Q: What does PBEsol with the coupling to phonons give for BeIr3CaB (P-6m2, no. 187)?
A: The Sommerfeld coefficient γ is 7.51 mJ/(mol K²).

Task: estimate the r2SCAN result for TaYB4 (P6/mmm, no. 191).
Answer: width of the hyperbolic range of photon energy 0.00 eV, chroma C* 3, lightness L* 77, redness a* 1, yellowness b* 3 and least plasma energy over polarisations 3.68 eV

Task: estimate the r²SCAN+rVV10 result for RaB2S4 (I4, no. 79) (temperature: 300).
Answer: lattice thermal conductivity in its best direction at 300 K by the Boltzmann equation in r2SCAN 15.67 W/(m K), lattice thermal conductivity in r2SCAN with dispersion forces at 300 K in the worst direction 1.92 W/(m K), ratio of the lattice thermal conductivity in r2SCAN with dispersion forces at 300 K in the best direction to that in the worst 8.2, mean lattice thermal conductivity with one isotope of each element at 300 K by the Boltzmann equation in r2SCAN 6.67 W/(m K), mean width of the phonons, as a share of their frequency, in r2SCAN with dispersion forces at 300 K 1.7 % and share of the lattice thermal conductivity that is tunnelling between modes at 300 K by the Boltzmann equation in r2SCAN 3 %

Task: estimate the r2SCAN result for NdNaO2 (I41/amd, no. 141).
Answer: density 5.37 g/cm³ and energy above competing phases -97 meV/atom

Q: What does r2SCAN give for AlNa3P2 (Ibam, no. 72) (remark: without LO-TO splitting)?
A: The highest zone-center phonon frequency is 409 cm-1.

Q: What does strained cells' levels (r²SCAN, without spin-orbit coupling) give for ZnBe4Se5 (I-4m2) (temperature: 300, bands: hse06, carriers: holes, doping: 19)?
A: The holes' deformation potential is 3.1 eV.

Task: estimate the r2SCAN result for Lu6B4O22C4 (P21/c, no. 14).
Answer: calculated band gap 4.0 eV

Task: estimate the r2SCAN result for calcium imide (Pnma, no. 62).
Answer: volume 11 Å³/atom

Task: estimate the derived from perturbation theory for the dielectric response (r²SCAN) result for ScI3Cl2 (C2/m, no. 12).
Answer: largest principal refractive index 2.03 and largest principal Born charge of Sc 4.15 e

Task: estimate the at 0 K, r²SCAN result for Na3NbSbO14P3 (Cc, no. 9).
Answer: largest clamped Pockels coefficient r 17.82 pm/V, largest clamped n³r 103.0 pm/V and largest clamped n³r over the permittivity along the field 6.26 pm/V

Task: estimate the HSE06 with spin-orbit coupling where it matters, averaged at 300 K result for Tl4Sn3O8 (P-3m1) (carriers: holes).
Answer: mean hole mass in HSE06 2.73 mₑ

Q: What does r2SCAN give for RbCsS8 (C2, no. 5)?
A: The volume is 37 Å³/atom.